First-principles data

Within PET-MAD-S 1.6 (machine-learned potential), V4P in #221 is found to have a volume of 15.7 Å³/atom. SrCaTi2O6 in #121 (+1.6% equibiaxial strain in (001)) was studied in LDA (remark: doubtful), where its mean electron effective mass equals 1.37 m_e.